crystal	system	theory	remark	result
disordered RuO2 layer on Ru(0001), with 3.8 OH per nm² (a model of ruthenium's native oxide)	reaction Ru(EtCp)2 → C14H17Ru* + H* (by C-H scission; Ru(EtCp)2 = bis(ethylcyclopentadienyl)ruthenium) at a full inhibitor layer of acetylacetone (enol) (bound by Hacac + OH* → C5H7O2* + H2O; 2.5 per nm²), less one molecule per cell,, 1.57 nm² cell, gas at 10 Pa	transition-state theory on r2SCAN+rVV10	not checked against measurements; one patch of a glass that a learned potential made; with estimated vibrations	E_a(from adsorbed state, 250 °C) in the Arrhenius rate law 1.78 eV; log10(ν / s⁻¹) of the reaction out of the adsorbed state at 250 °C 13.5; log k (base 10, k in s⁻¹) for the surface reaction from the adsorbed state at 250 °C -3.6; log10 k_r (reverse reaction, k_r in s⁻¹) at 250 °C 3.7; log10(forward TOF / s⁻¹) at 250 °C, without the back reaction -6.3
clean (111) facet of Cu	reaction Cu-[C4H11Si]* + HfCl4 → Cu-HfCl3* + [C4H11Si]Cl at a full inhibitor layer of butylsilane (bound by SiH3(nBu) → SiC4H11* + ½ H2; 6.1 per nm²), less one molecule per cell,, 1.48 nm² cell, gas at 10 Pa	transition-state theory on optB88-vdW//r2SCAN+rVV10	not checked against measurements; from a constrained structure, not a true saddle; with estimated vibrations	E_a(from adsorbed state, 250 °C) in the Arrhenius rate law 2.49 eV; log k (base 10, k in s⁻¹) for the surface reaction from the adsorbed state at 250 °C -11.2; log10 k_r (reverse reaction, k_r in s⁻¹) at 250 °C 8.7; log10 of the reaction probability at 250 °C -22.6
a-Al2O3 (7.2 OH/nm²)	reaction MoCl5 → MoCl4* + Cl* at a full inhibitor layer of trimethoxy(phenyl)silane (bound by SiPh(OMe)3 + H* → SiC8H11O2* + CH4O; 1.8 per nm²), 1.11 nm² cell	rev-vdW-DF2//r2SCAN+rVV10	not checked against measurements; in the adsorbed product the ligand only bridges to the surface; one patch of a glass that a learned potential made; the slab has a lower form	ΔE, separated reactants → adsorbed products -0.84 eV
clean (110) facet of Mo	reaction C6H5* + H2 → C6H6 + H* at a full inhibitor layer of C6H6 (bound by C6H6 → C6H5* + ½ H2; 2.6 per nm²), 1.54 nm² cell	rev-vdW-DF2//r2SCAN+rVV10	r2SCAN+rVV10 missed its lab check on layers' densities and losses; a lower path may exist	E_a from the adsorbed state 0.55 eV; transition-state energy relative to the separated reactants 0.47 eV; largest local barrier along the path, from an on-path minimum 0.92 eV
clean (110) facet of W	reaction [C6H5N]H* + AlMe2(OiPr) → [C6H5N]AlMe(OiPr)* + CH4 (AlMe2(OiPr) = isopropoxodimethylaluminium) at a full inhibitor layer of aniline (bound by aniline → C6H6N* + ½ H2; 2.7 per nm²), 1.48 nm² cell, gas at 10 Pa	transition-state theory on optB88-vdW//r2SCAN+rVV10	not checked against measurements; with estimated vibrations	E_a(from adsorbed state, 250 °C) in the Arrhenius rate law 1.30 eV; log k (base 10, k in s⁻¹) for the surface reaction from the adsorbed state at 250 °C 0.6; log10 k_r (reverse reaction, k_r in s⁻¹) at 250 °C -1.4; log10(k_des/s⁻¹) of the gaseous product at 250 °C 12.5; log10 of the reaction probability at 250 °C -6.7
amorphous SiO2 with 4.1 OH per nm²	reaction Ru(tmm)(CO)3 → Ru(tmm)(CO)2* + CO (Ru(tmm)(CO)3 = tricarbonyl(trimethylenemethane)ruthenium) at a full inhibitor layer of phenylphosphonic acid (bound by PhPO3H2 + OH* → PC6H6O3* + H2O; 3.4 per nm²), less one molecule per cell,, 1.45 nm² cell	HSE06-D3(BJ)//r2SCAN+rVV10	not checked against measurements; one patch of a glass that a learned potential made; the slab has a lower form	ΔE, separated reactants → adsorbed products 1.92 eV
clean TiN(100) surface	reaction [C6H5N]H* + ZnEt2 → [C6H5N]ZnEt* + C2H6 (ZnEt2 = diethylzinc) at a full inhibitor layer of aniline (bound by aniline → C6H6N* + ½ H2; 4.5 per nm²), less one molecule per cell,, 1.78 nm² cell	r2SCAN+rVV10	not checked against measurements; its electronic state is in doubt	E_a from the adsorbed state 1.70 eV; ΔE, separated reactants → adsorbed products -1.70 eV
Si0.5Ge0.5(100) surface with each dimer's Si bearing OH and its Ge bearing H, on alternate sides of the dimer row	reaction O-[C3H9Si]* + MoO2Cl2 → O-MoOCl2(O[C3H9Si])* at a full inhibitor layer of (dimethylamino)trimethylsilane (bound by SiMe3(NMe2) + H* → SiC3H9* + C2H7N; 3.3 per nm²), less one molecule per cell,, 1.22 nm² cell, gas at 10 Pa	transition-state theory on HSE06-D3(BJ)//r2SCAN+rVV10	not checked against measurements; one random arrangement of the alloy; with estimated vibrations	log k (base 10, k in s⁻¹) for the surface reaction from the adsorbed state at 400 °C -1.3
amorphous HfO2 with 6.7 OH per nm²	reaction O-H* + Hf(MeCp)2Me(OMe) → O-Hf(MeCp)2(OMe)* + CH4 (Hf(MeCp)2Me(OMe) = methoxo(methyl)bis(methylcyclopentadienyl)hafnium) at a full inhibitor layer of ethanol (bound by EtOH + OH* → C2H5O* + H2O; 5.9 per nm²), 1.19 nm² cell	optB88-vdW//r2SCAN+rVV10	not checked against measurements; a surface atom is drawn up, over an unknown barrier; one patch of a glass that a learned potential made	ΔE, separated reactants → adsorbed products -0.46 eV; overall energy change of reaction from isolated reactants to isolated products -0.18 eV
a-Ta2O5 (4.7 OH/nm²)	reaction C2H5O* + H2 → EtOH + H* at a full inhibitor layer of ethanol (bound by EtOH + OH* → C2H5O* + H2O; 4.7 per nm²), 1.27 nm² cell, gas at 10 Pa	transition-state theory on optB88-vdW//r2SCAN+rVV10	r2SCAN+rVV10 missed its lab check on layers' densities and losses; a higher saddle may lie on the way; an unconfirmed saddle; one patch of a glass that a learned potential made; the slab has a lower form; with estimated vibrations	E_a(from adsorbed state, 250 °C) in the Arrhenius rate law 1.27 eV; log k (base 10, k in s⁻¹) for the surface reaction from the adsorbed state at 250 °C -0.6; log10 of the reaction probability at 250 °C -17.7
a-Si3N4 slab terminated by NH2 (4.3 nm⁻²) and NH (4.3 nm⁻²)	bis(cyclopentadienyl)dihydridomolybdenum adsorbed on a full inhibitor layer of acetic acid (bound by AcOH + NH2* → C2H3O2* + NH3; 4.3 per nm²), less one molecule per cell,, 1.16 nm² cell, gas at 10 Pa	transition-state theory on HSE06-D3(BJ)//r2SCAN+rVV10	not checked against measurements; one patch of a glass that a learned potential made; the slab has a lower form; with estimated vibrations	lg θ_eq for molecular adsorption at 250 °C, with no reactions considered -5.1
amorphous WO3 with 4.1 OH per nm² (a model of tungsten's native oxide)	H2O adsorbed on a full inhibitor layer of trimethoxy(propyl)silane (bound by Si(nPr)(OMe)3 + H* → SiC5H13O2* + CH4O; 2.0 per nm²), 1.46 nm² cell	transition-state theory on r2SCAN+rVV10	this method missed its lab check on layers' densities and losses; one patch of a glass that a learned potential made	Arrhenius activation energy of molecular desorption at 250 °C 0.26 eV; log10 A (s⁻¹), molecular desorption, 250 °C 14.9; 150 °C rate constant for desorption as the intact molecule, as log10(k/s⁻¹) 11.8; 250 °C rate constant for desorption as the intact molecule, as log10(k/s⁻¹) 12.4; 350 °C rate constant for desorption as the intact molecule, as log10(k/s⁻¹) 12.8; 450 °C rate constant for desorption as the intact molecule, as log10(k/s⁻¹) 13.0
clean (0001) facet of Co	reaction Ru(cymene)(chd) → Ru(cymene)* + chd* (Ru(cymene)(chd) = (1,3-cyclohexadiene)(p-cymene)ruthenium), 1.47 nm² cell	r2SCAN+rVV10	this method missed its lab check on barriers	transition-state energy relative to the separated reactants -0.44 eV
hydroxylated hexagonal La2O3(0001), with 10.0 OH per nm²	reaction [C4H9S]* + HfCl4 → Cl* + [C4H9S]HfCl3 at a full inhibitor layer of butanethiol (bound by BuSH + OH* → C4H9S* + H2O; 5.8 per nm²), 1.20 nm² cell, gas at 10 Pa	transition-state theory on optB88-vdW//r2SCAN+rVV10	not checked against measurements; a higher saddle may lie on the way; from a constrained structure, not a true saddle; other bonds change too; the slab has a lower form; the surface has many forms, and lower ones may exist; with estimated vibrations	lg(r_net / s⁻¹) per site, competing pathways excluded, T = 150 °C -26.6; lg(r_net / s⁻¹) per site, competing pathways excluded, T = 250 °C -21.9; lg(r_net / s⁻¹) per site, competing pathways excluded, T = 350 °C -18.8
GaN(0001), with OH on three in four of the top Ga atoms and H2O on the rest	reaction O-H* + Ru(tmm)(CO)3 → O-Ru(CO)3(tmm·H)* (Ru(tmm)(CO)3 = tricarbonyl(trimethylenemethane)ruthenium), 1.05 nm² cell, gas at 10 Pa	transition-state theory on HSE06-D3(BJ)//r2SCAN+rVV10	r2SCAN+rVV10 missed its lab check on sticking probabilities; includes a surface proton's move; other bonds change too; the polar slab has an unscreened field; the slab has a lower form; with estimated vibrations	log10 k_r (reverse reaction, k_r in s⁻¹) at 250 °C 6.1
Si(100)-(2×1), with one H on each dimer atom, carrying the product of Ru(PhEt)(Et-chd) → Ru(PhEt)* + Et-chd	reaction RuH(PhEt)* + H2 → RuH(H2)* + PhEt, 1.18 nm² cell	rev-vdW-DF2//r2SCAN+rVV10	not checked against measurements; a lower path may exist; the precursor's own reaction is doubtful; the products lie above the transition state	E_a from the adsorbed state 1.30 eV; transition-state energy relative to the separated reactants 1.21 eV
amorphous MoO3 surface bearing 4.1 OH groups per square nanometer, a model of the native oxide on Mo metal	reaction O-[C6H11]* + Hf(NMe2)4 → O-Hf(NMe2)3* + [C6H11]NMe2 (Hf(NMe2)4 = tetrakis(dimethylamido)hafnium) at a full inhibitor layer of 3-hexyne (bound by hexyne + H* → C6H11*; 2.7 per nm²), less one molecule per cell,, 1.46 nm² cell	optB88-vdW//r2SCAN+rVV10	not checked against measurements; from a constrained structure, not a true saddle; its electronic state is in doubt; one patch of a glass that a learned potential made	transition-state energy relative to the separated reactants 0.01 eV; E_a from the adsorbed state 1.43 eV
bare Rh(111)	reaction Hf(NMe2)4 → Hf(NMe2)3* + NMe2* (Hf(NMe2)4 = tetrakis(dimethylamido)hafnium), 0.99 nm² cell, gas at 10 Pa	transition-state theory on optB88-vdW//r2SCAN+rVV10	r2SCAN+rVV10 missed its lab check on sticking probabilities; crowded by its periodic images; its electronic state is in doubt; r2SCAN+rVV10's magnetism here may be an artefact; with estimated vibrations	log k (base 10, k in s⁻¹) for the surface reaction from the adsorbed state at 250 °C 5.9
uncovered cubic TaN(100) in a distorted form	reaction MoOCl4 → MoOCl3* + Cl*, 1.54 nm² cell	r2SCAN+rVV10	a structure isn't fully relaxed; other bonds change too; the ideal slab's distortion is peculiar to this cell	d_TS(Mo–Cl) of the bond cleaved in the reaction 3.25 angstrom; lower bound for the imaginary normal-mode frequency of the first-order saddle point 54 cm^-1; ZPE(TS) − ZPE(separated reactants) 0.03 eV
4H-SiC(0001), with one OH on each top Si atom	reaction O-H* + Ru(dmbd)(CO)3 → O-Ru(CO)3(dmbd·H)* (Ru(dmbd)(CO)3 = tricarbonyl(2,3-dimethylbutadiene)ruthenium), 0.98 nm² cell	r2SCAN+rVV10	not checked against measurements; on the hexagonally stacked one of this polytype's two terraces	ΔE, separated reactants → adsorbed products 0.73 eV
bare CoSi2(111), ending in a Si-Co-Si trilayer	Mo(CO)6 adsorbed, 1.10 nm² cell, gas at 10 Pa	transition-state theory on r2SCAN+rVV10	not checked against measurements; a lower, reacted state exists; includes a rearrangement of the surface; the adsorbed molecule has a nearly broken bond	lg θ_eq for molecular adsorption at 250 °C, with no reactions considered -7.3
hydroxylated rutile SnO2(110), with 4.7 terminal OH and 4.7 bridging OH per nm²	MoCl5 adsorbed on a full inhibitor layer of (dimethylamino)trimethylsilane (bound by SiMe3(NMe2) + H* → SiC3H9* + C2H7N; 2.3 per nm²), less one molecule per cell,, 1.29 nm² cell	HSE06-D3(BJ)//r2SCAN+rVV10	not checked against measurements; sensitive to the slab's thickness	ΔE_ads for the molecularly adsorbed state (negative = stable) -1.59 eV
clean (0001) facet of Ru	reaction Hf(NMe2)4 → C8H23HfN4* + H* (by C-H scission; Hf(NMe2)4 = tetrakis(dimethylamido)hafnium) at a full inhibitor layer of CF3C2H4SH (bound by CF3C2H4SH → C3H4SF3* + ½ H2; 5.7 per nm²), less one molecule per cell,, 1.57 nm² cell	r2SCAN+rVV10	an unconfirmed saddle; the reference layer relaxed to a lower form	transition-state C–H distance (reacting atoms) 1.76 angstrom; transition-state H–Ru distance (reacting atoms) 1.80 angstrom; transition-state C–Ru distance (reacting atoms) 3.45 angstrom